First-principles data

LaRu2SiGeN (space group I4mm) by HISS+SOC (remark: doubtful: the cell and its end members may not have kept one structure) -> enthalpy of mixing ΔH_mix from the I4/mmm end members LaRu₂Si₂N and LaRu₂Ge₂N -0.626 meV atom⁻¹